Calculated properties

We ran rev-vdW-DF2 on an ordered monolayer of the aminosilane C10H16F9NSi (O-H* + R-SiMe2(NMe2) → O-SiMe2R* + HNMe2, R = 1H,1H,2H,2H-perfluorohexyl) on 4H-SiC(0001), with one OH on each top Si atom (molecules packed at 2.44 per nm², 1 to a cell) (remark: this kind of calculation missed its lab check; on the hexagonally stacked one of this polytype's two terraces) and found that its adlayer thickness from the outermost atom of the uncoated surface to that of the adsorbates, disregarding hydrogen is 8.7 Å.

When an ordered monolayer of the carboxylic acid C12H25NO2 (R-COOH → RCOO* + H*, R = 11-aminoundecyl, H* on a surface anion) on clean rutile SnO₂ (110) surface (molecules packed at 3.11 per nm², 2 to a cell) is calculated with rev-vdW-DF2 (remark: this kind of calculation missed its lab check; sensitive to the slab's thickness), the adlayer thickness from the outermost atom of the uncoated surface to that of the adsorbates, disregarding hydrogen is 10.1 Å.

We ran rev-vdW-DF2 on an ordered monolayer of the amine C8H19N (R-NH2 → RNH2*, R = octyl) on bare ZrN(100) surface (molecules packed at 3.18 per nm², 1 to a cell) (remark: this kind of calculation missed its lab check) and found that its adlayer thickness from the outermost atom of the uncoated surface to that of the adsorbates, disregarding hydrogen is 8.1 Å.

We ran rev-vdW-DF2 on an ordered monolayer of the sulfonic acid C6H6O3S (R-SO3H → RSO3* + ½ H2, R = phenyl) on bare Mo(110) surface (molecules packed at 3.58 per nm², 1 to a cell) (remark: this kind of calculation missed its lab check) and found that its adlayer thickness from the outermost atom of the uncoated surface to that of the adsorbates, disregarding hydrogen is 7.2 Å.

We ran rev-vdW-DF2 on an ordered monolayer of the thiol C8H18S (R-SH → RS* + H*, R = octyl, H* on a surface anion) on bare monoclinic ZrO₂(001) substrate (molecules packed at 3.73 per nm², 1 to a cell) (remark: this kind of calculation missed its lab check) and found that its adlayer thickness from the outermost atom of the uncoated surface to that of the adsorbates, disregarding hydrogen is 7.9 Å.

We ran rev-vdW-DF2 on an ordered monolayer of the carboxylic acid C12H25NO2 (R-COOH → RCOO* + H*, R = 11-aminoundecyl, H* on a surface anion) on TiO₂(101) (anatase, clean surface) (molecules packed at 5.17 per nm², 2 to a cell) (remark: this kind of calculation missed its lab check) and found that its adlayer thickness from the outermost atom of the uncoated surface to that of the adsorbates, disregarding hydrogen is 15.5 Å.

When an ordered monolayer of the carboxylic acid C9H18O2 (R-COOH → RCOO* + H*, R = octyl, H* on a surface anion) on bare AlN(10-10) surface (molecules packed at 2.59 per nm², 2 to a cell) is calculated with rev-vdW-DF2 (remark: this kind of calculation missed its lab check), the adlayer thickness from the outermost atom of the uncoated surface to that of the adsorbates, disregarding hydrogen is 7.2 Å.

When an ordered monolayer of the silanetriol C11H24O3Si (O-H* + R-Si(OH)3 → O-Si(OH)2R* + H2O, R = undec-10-enyl) on β-Si₃N₄(0001) surface with 6.0 OH/nm² and 6.0 NH/nm² (molecules packed at 2 per nm², 1 to a cell) is calculated with rev-vdW-DF2 (remark: this kind of calculation missed its lab check; the silanes aren't cross-linked), the adlayer thickness from the outermost atom of the uncoated surface to that of the adsorbates, disregarding hydrogen is 6.8 Å.

We ran rev-vdW-DF2 on an ordered monolayer of the phosphonic acid C10H6F17O3P (R-PO(OH)2 → RPO3H* + ½ H2, R = 1H,1H,2H,2H-perfluorodecyl) on bare Re(0001) surface (molecules packed at 3.81 per nm², 1 to a cell) (remark: this kind of calculation missed its lab check) and found that its adlayer thickness from the outermost atom of the uncoated surface to that of the adsorbates, disregarding hydrogen is 15.4 Å.

When an ordered monolayer of the phosphonic acid C11H23O3P (R-PO(OH)2 → RPO3H* + H*, R = undec-10-enyl, H* on a surface anion) on clean wz-ZnO(10-10) surface (molecules packed at 2.39 per nm², 2 to a cell) is calculated with rev-vdW-DF2 (remark: this kind of calculation missed its lab check; protons moved, so the layer isn't quite the equation's product), the adlayer thickness from the outermost atom of the uncoated surface to that of the adsorbates, disregarding hydrogen is 9.0 Å.

When an ordered monolayer of the phosphonic acid C8H19O3P (R-PO(OH)2 → RPO3H* + ½ H2, R = octyl) on bare Cu(110) surface (molecules packed at 3.19 per nm², 2 to a cell) is calculated with rev-vdW-DF2 (remark: this kind of calculation missed its lab check), the adlayer thickness from the outermost atom of the uncoated surface to that of the adsorbates, disregarding hydrogen is 9.0 Å.

We ran rev-vdW-DF2 on an ordered monolayer of the alkene C20H40 (C-H* + R-CH=CH2 → C-CH2CH2R*, R = octadecyl) on diamond(111) surface whose top C atoms each carry one H (molecules packed at 5.21 per nm², 2 to a cell) (remark: this kind of calculation missed its lab check) and found that its adlayer thickness from the outermost atom of the uncoated surface to that of the adsorbates, disregarding hydrogen is 23.9 Å.

We ran rev-vdW-DF2 on an ordered monolayer of the thiol C18H38S (R-SH → RS* + H*, R = octadecyl, H* on a surface anion) on α-Al₂O₃ (surface orientation (1-102), no adsorbates) (molecules packed at 2.74 per nm², 2 to a cell) (remark: this kind of calculation missed its lab check) and found that its adlayer thickness from the outermost atom of the uncoated surface to that of the adsorbates, disregarding hydrogen is 13.1 Å.

We ran rev-vdW-DF2 on an ordered monolayer of the phosphonic acid C12H27O3P (R-PO(OH)2 → RPO3H* + ½ H2, R = dodecyl) on Ta-terminated (0001) face of θ-TaN (molecules packed at 4.48 per nm², 1 to a cell) (remark: this kind of calculation missed its lab check) and found that its adlayer thickness from the outermost atom of the uncoated surface to that of the adsorbates, disregarding hydrogen is 15.1 Å.

We ran rev-vdW-DF2 on an ordered monolayer of the alkyne C12H5F17 (R-C≡CH → RCC* + ½ H2, R = 1H,1H,2H,2H-perfluorodecyl) on bare Co(0001) (2.72 molecules per nm², 1 per cell) (remark: this kind of calculation missed its lab check) and found that its adlayer thickness from the outermost atom of the uncoated surface to that of the adsorbates, disregarding hydrogen is 11.9 Å.

When an ordered monolayer of the phosphonic acid C6H6F9O3P (R-PO(OH)2 → RPO3H* + ½ H2, R = 1H,1H,2H,2H-perfluorohexyl) on bare Ta(110) surface (molecules packed at 3.26 per nm², 1 to a cell) is calculated with rev-vdW-DF2 (remark: this kind of calculation missed its lab check), the adlayer thickness from the outermost atom of the uncoated surface to that of the adsorbates, disregarding hydrogen is 10.0 Å.

When an ordered monolayer of the carboxylic acid C5H10O2 (R-COOH → RCOO* + H*, R = butyl, H* on a surface anion) on pristine (0001) surface of hexagonal La₂O₃ (molecules packed at 4.99 per nm², 2 to a cell) is calculated with rev-vdW-DF2 (remark: this kind of calculation missed its lab check; includes a rearrangement of the surface), the adlayer thickness from the outermost atom of the uncoated surface to that of the adsorbates, disregarding hydrogen is 6.2 Å.

When an ordered monolayer of the sulfonic acid C18H38O3S (R-SO3H → RSO3* + ½ H2, R = octadecyl) on bare Ag(111) surface (molecules packed at 3.47 per nm², 1 to a cell) is calculated with rev-vdW-DF2 (remark: this kind of calculation missed its lab check), the adlayer thickness from the outermost atom of the uncoated surface to that of the adsorbates, disregarding hydrogen is 17.6 Å.

When an ordered monolayer of the carboxylic acid C12H22O2 (R-COOH → RCOO* + ½ H2, R = undec-10-enyl) on bare Au(111) surface (molecules packed at 3.92 per nm², 2 to a cell) is calculated with rev-vdW-DF2 (remark: this kind of calculation missed its lab check; without the herringbone reconstruction), the adlayer thickness from the outermost atom of the uncoated surface to that of the adsorbates, disregarding hydrogen is 12.7 Å.

When an ordered monolayer of the carboxylic acid C7HF5O2 (R-COOH → RCOO* + ½ H2, R = pentafluorophenyl) on bare Ir(111) surface (molecules packed at 3.14 per nm², 2 to a cell) is calculated with rev-vdW-DF2 (remark: this kind of calculation missed its lab check), the adlayer thickness from the outermost atom of the uncoated surface to that of the adsorbates, disregarding hydrogen is 8.3 Å.

When an ordered monolayer of the aminosilane C14H16F17NSi (O-H* + R-SiMe2(NMe2) → O-SiMe2R* + HNMe2, R = 1H,1H,2H,2H-perfluorodecyl) on Si(111), with one OH on each top Si atom (2.23 molecules per nm², 2 per cell) is calculated with rev-vdW-DF2 (remark: this kind of calculation missed its lab check), the adlayer thickness from the outermost atom of the uncoated surface to that of the adsorbates, disregarding hydrogen is 11.1 Å.

We ran rev-vdW-DF2 on an ordered monolayer of the phosphonic acid C8H19O3P (R-PO(OH)2 → RPO3H* + ½ H2, R = octyl) on bare Ti(0001) surface (molecules packed at 4.49 per nm², 1 to a cell) (remark: this kind of calculation missed its lab check; r2SCAN+rVV10's magnetism here may be an artefact; without spin, though the layer may be magnetic) and found that its adlayer thickness from the outermost atom of the uncoated surface to that of the adsorbates, disregarding hydrogen is 11.3 Å.

When an ordered monolayer of the thiol C6H6S (R-SH → RS* + ½ H2, R = phenyl) on bare RuAl(110) (3.19 molecules per nm², 2 per cell) is calculated with rev-vdW-DF2 (remark: this kind of calculation missed its lab check; r2SCAN+rVV10's magnetism here may be an artefact; a ring has leant over, and binds through its carbons), the adlayer thickness from the outermost atom of the uncoated surface to that of the adsorbates, disregarding hydrogen is 4.0 Å.

When an ordered monolayer of the carboxylic acid C13H26O2 (R-COOH → RCOO* + H*, R = dodecyl, H* on a surface anion) on bare RuO₂(110) surface (molecules packed at 5.1 per nm², 2 to a cell) is calculated with rev-vdW-DF2 (remark: this kind of calculation missed its lab check; r2SCAN+rVV10's magnetism here may be an artefact; not every molecule is bonded to the surface; protons moved, so the layer isn't quite the equation's product; without spin, though the layer may be magnetic), the adlayer thickness from the outermost atom of the uncoated surface to that of the adsorbates, disregarding hydrogen is 16.0 Å.